First-principles data

transition-state theory on HSE06-D3(BJ)//r2SCAN+rVV10 (no better than guessing on published processes) predicts that the initial uptake of Ge2H6 with no inhibitor on bare Si0.5Ge0.5(100), with buckled dimers (p(2×2)) versus amorphous SiO2 with 4.1 OH per nm² (at 10 Pa precursor) (remark: r2SCAN+rVV10 missed its lab check on sticking probabilities; first steps on ideal surfaces, not a film's selectivity; one patch of a glass that a learned potential made; the slab has a lower form; this approach missed its lab check on selectivity; uptake on bare SiGe may be too low) has a log10 of the uptake rate on bare SiGe over that on SiO2 (400 °C) of 12.4.